Simulation summary

Within r²SCAN, Ir2Ga [P2/m] is found to have an interband imaginary permittivity ε″ at 0.5 eV of 47, an interband imaginary permittivity ε″ at 0.75 eV of 39, an interband imaginary permittivity ε″ at 1 eV of 33, an interband imaginary permittivity ε″ at 1.25 eV of 33, an interband imaginary permittivity ε″ at 1.5 eV of 30 and an interband imaginary permittivity ε″ at 2 eV of 26.

Within r²SCAN, YPd5Al [No. 123] is found to have an interband imaginary permittivity ε″ at 3 eV of 15 and an interband imaginary permittivity ε″ at 5 eV of 7.1.

YSc2Al9 [No. 123] was studied in r²SCAN, where its interband imaginary permittivity ε″ at 0.5 eV equals 6.4, its interband imaginary permittivity ε″ at 0.75 eV equals 9.0, its interband imaginary permittivity ε″ at 1 eV equals 14, its interband imaginary permittivity ε″ at 1.25 eV equals 16, its interband imaginary permittivity ε″ at 1.5 eV equals 17 and its interband imaginary permittivity ε″ at 2 eV equals 35.

Within r²SCAN, Ti3PdC [Cmcm] is found to have an interband imaginary permittivity ε″ at 0.5 eV of 67, an interband imaginary permittivity ε″ at 0.75 eV of 50, an interband imaginary permittivity ε″ at 1 eV of 46, an interband imaginary permittivity ε″ at 1.25 eV of 33, an interband imaginary permittivity ε″ at 1.5 eV of 24 and an interband imaginary permittivity ε″ at 2 eV of 18.

Within r²SCAN, Zr4MnZn3 [P4/mmm] is found to have an interband imaginary permittivity ε″ at 0.5 eV of 46, an interband imaginary permittivity ε″ at 0.75 eV of 42, an interband imaginary permittivity ε″ at 1 eV of 38, an interband imaginary permittivity ε″ at 1.25 eV of 28, an interband imaginary permittivity ε″ at 1.5 eV of 22 and an interband imaginary permittivity ε″ at 2 eV of 21.

Within r²SCAN+rVV10, InSn2Se3 [I4/mmm] is found to have an interband imaginary permittivity ε″ at 0.5 eV of 6.2, an interband imaginary permittivity ε″ at 0.75 eV of 13, an interband imaginary permittivity ε″ at 1 eV of 28, an interband imaginary permittivity ε″ at 1.25 eV of 24, an interband imaginary permittivity ε″ at 1.5 eV of 24 and an interband imaginary permittivity ε″ at 2 eV of 26.

MgHf5Rh6 [No. 71] was studied in r²SCAN, where its interband imaginary permittivity ε″ at 0.5 eV equals 79, its interband imaginary permittivity ε″ at 0.75 eV equals 34, its interband imaginary permittivity ε″ at 1 eV equals 20, its interband imaginary permittivity ε″ at 1.25 eV equals 15, its interband imaginary permittivity ε″ at 1.5 eV equals 14 and its interband imaginary permittivity ε″ at 2 eV equals 10.

Within r²SCAN, Sr6Rh2Pd [No. 162] is found to have an interband imaginary permittivity ε″ at 3 eV of 5.9 and an interband imaginary permittivity ε″ at 5 eV of 1.9.